{"formula": "CaRuBi2O8", "sg": "P2/m", "case": "neutral Bi vacancy, 24-atom cell, from the pure elements", "xc": "DFT-LDA", "remark": "doubtful: it includes the strain energy of another functional's geometry", "E_form [eV]": 6.4}
{"formula": "ordered In0.6Ga0.4N", "sg": "R3m", "case": "V(In)[0] center (site 1 of 3), supercell size: 30 atoms, reference: pure elements", "xc": "DFT (PBEsol)", "E_form [eV]": 6.2}